HSE06 ΔSCF on r2SCAN+rVV10 geometries run on fluorinated (111)-oriented bixbyite In₂O₃ surface with 3.4 μ-F per nm², surface In atom (bonded to 4 O, and to F of the adsorbate; 1.2 Å below the adsorbate-free surface's top heavy atom) beside reacted MoF6 (split into F5MoO (with O from the slab, on In) and F (on In)), adsorbate coverage of 0.56 per nm² (remark: its lab check passed, but had no case like this; its calibration, in a metal, may not carry over; other products may be lower) finished: core-level In 3d5/2 binding energy (from the vacuum level of the adsorbate-free surface, calibrated to one measured line) = 450.29 eV
RPBE ΔSCF on r2SCAN+rVV10 geometries run on clean Cu(100) surface, In atom (in CH3In; bonded to C, and to 4 Cu of the surface) of reacted InMe3 (split into CH3In (on Cu) and 2 × CH3 (on Cu)), adsorbate coverage of 0.99 per nm² (remark: its lab check passed, but had no case like this; its calibration, in a metal, may not carry over; other products may be lower) finished: core-level In 3d5/2 binding energy (from the Fermi level, calibrated to one measured line) = 444.16 eV
HSE06 ΔSCF on r2SCAN+rVV10 geometries run on amorphous InGaZnO₄ with a surface OH density of 6.9 nm⁻², surface In atom (bonded to 4 O; 1.2 Å below the adsorbate-free surface's top heavy atom) beside the adsorbed product of the step O-H* + O-ZnEt* → (O)2Zn* + C2H6 (earlier: ZnEt2 binds at O-H and loses Et as C2H6), adsorbate coverage of 0.86 per nm² (remark: its lab check passed, but had no case like this; one small patch, and a learned potential made the glass; the surface is metastable, as it has a lower form; its calibration, in a metal, may not carry over; the product may have lower forms) finished: core-level In 3d5/2 binding energy (from the vacuum level of the adsorbate-free surface, calibrated to one measured line) = 449.78 eV
PBEsol ΔSCF on r2SCAN+rVV10 geometries run on clean (110) surface of InP, surface In atom (bonded to 3 P, and to S of the adsorbate; 0.5 Å below the adsorbate-free surface's top heavy atom) beside intact adsorbed H2S, adsorbate coverage of 0.68 per nm² (remark: its lab check passed, but had no case like this; its calibration, in a metal, may not carry over) finished: core-level In 3d5/2 binding energy (from the vacuum level of the adsorbate-free surface, calibrated to one measured line) = 449.20 eV